Computed values

clean β2(2×4) reconstruction of InAs(001), reaction AsH3(g) → AsH2* + H* (dissociative adsorption) at the two atoms of one dimer (bare As and bare As), the dimer is a top one, 2.96 nm² cell; r2SCAN+rVV10 (remark: the saddle may be that of another motion); zero-point correction to the activation barrier (from an intermediate): -0.02 eV; zero-point energy correction to the transition-state energy relative to the separated reactants: -0.07 eV
gas-phase reaction CFCl3 → CCl3 + F; a collision-limit estimate on PBE0-D3(BJ) (remark: not checked against measurements); common logarithm of an upper bound on the high-pressure-limit rate constant in s⁻¹ at 200 °C: -28.5; common logarithm of an upper bound on the high-pressure-limit rate constant in s⁻¹ at 300 °C: -20.5; common logarithm of an upper bound on the high-pressure-limit rate constant in s⁻¹ at 400 °C: -14.8
methylated a-SiO2 slab modeling SiOCH, bearing 2.8 Si-CH3 groups and 1.4 OH groups per nm², reaction [C8H18O3P]* + Ru(tmm)(CO)3 → [C8H18O3P]Ru(tmm)(CO)2* + CO (Ru(tmm)(CO)3 = tricarbonyl(trimethylenemethane)ruthenium) at a full inhibitor layer of octylphosphonic acid (bound by OctPO3H2 + OH* → PC8H18O3* + H2O; 0.7 per nm²), 1.45 nm² cell; r2SCAN+rVV10 (remark: not checked against measurements; an unconfirmed saddle; one patch of a glass that a learned potential made; the slab may have a lower form); ETS relative to the separated reactants: 1.35 eV; energy barrier with respect to the adsorbed state: 1.98 eV
gas-phase dissociative electron attachment e⁻ + RuCpH → RuH⁻ + Cp; r2SCAN-D4//ωB97X-D3(BJ) (remark: not checked against measurements); 0 K thermochemical threshold energy: 2.95 eV